DFT results

Within RPBE, N2 adsorbed on bare θ-TaN(0001), ending in Ta (coverage 1.12 per nm², intact) (remark: the surface is metastable, as it has a lower form) is found to have a shortest bond from adsorbate N to surface Ta of 2.13 Å.
clean TaC(100) with adsorbed NH₃ (undissociated, 0.78 molecules/nm²) was studied in rev-vdW-DF2, where its shortest bond from adsorbate N to surface Ta equals 2.34 Å.
Within rev-vdW-DF2, N₂O on the bare tantalum (110) surface (undissociated, 0.81 molecules/nm²) (remark: at best metastable, as a reacted form is lower in r2SCAN+rVV10) is found to have a shortest bond from adsorbate N to surface Ta of 2.08 Å.